Compound	Symmetry	System	Theory	Remark	Surface energy σ [J/m2]	experiment
AuBe	P213	(001) surface, 7.0 Å film	r2SCAN+D3(BJ)-ATM	-	1.37	-
hexagonal close-packed Ni (10-10)	-	8.6 Å thick film	EAM (force field)	-	1.83	Ni (fcc, Fm-3m): mean surface energy 2.27 J/m² (value for 0 K)
gamma-TiAl (110)	No. 123	4.0 Å thick film	WC	doubtful: it includes the strain energy of another functional's geometry	1.85	-
cobalt titanium oxide CoTiO3	No. 148	(0001)-oriented surface, 9.2 Å thick film	GGA-PBEsol	-	0.90	-
Pt2GeSi	Pmma	(100) surface, 9.9 Å film	PET-OMAD-S (machine-learned potential)	-	0.69	-
copper indium aluminum oxide Cu3In2AlO6	No. 12	(010)-oriented surface, 14.4 Å thick film	MACE-MPA-0 (machine-learned potential)	-	0.98	-
wurtzite GaP	P63mc	(11-20) surface, 5.8 Å film	WC	doubtful: it includes the strain energy of another functional's geometry	0.85	GaP (F-43m): surface energy 2.6 J/m² (single crystal, (100) face, indentation bend fracture)
alpha-CsCl (110)	-	14.4 Å thick film	revPBE	doubtful: it includes the strain energy of another functional's geometry	0.05	-